formula  system  method  remark  emission width at 0 K (hole capture at charge -2) [eV]
monoclinic hafnia  H-In pair (Hᵢ–In_{Hf}), overall spin moment 1 μB when the defect charge is -1, 0 μB when it is -2, metastable arrangement when it is -1  HISS  one charge is never the lowest (negative U); the pair isn't bound at some charges; the host also self-traps holes; such values missed their lab check  0.59